Computed values

a regular O atom near the interface of amorphous Al2O3 on amorphous InGaZnO4, 6.6 Å into the amorphous InGaZnO4 from interface 2, total charge +1, reaction: O-H → H on another O, sought towards the channel's middle
functional: r2SCAN + harmonic transition-state theory
remark: one path at one site in one model; may include a change elsewhere in the stack; the products have a lower arrangement; only H's modes are counted; no tunnelling; not checked against measurements
hydrogen-to-deuterium isotope effect on the backward reaction rate at 125 °C: 2.9
hydrogen-to-deuterium isotope effect on the backward reaction rate at 400 °C: 2.0

Si dangling bond bonded to two C atoms and one N atom near the interface between nitrided SiO<sub>2</sub> and 4H-SiC(11-20), 0.6 Å into the 4H-SiC from interface 1, total charge 0, reaction: Si• + HF → Si-F + H
functional: r2SCAN + harmonic transition-state theory
remark: one path at one site in one model; the products have a lower arrangement; only H's modes are counted; no tunnelling; not checked against measurements
hydrogen-to-deuterium isotope effect on the backward reaction rate at 125 °C: 1.2
hydrogen-to-deuterium isotope effect on the backward reaction rate at 400 °C: 1.3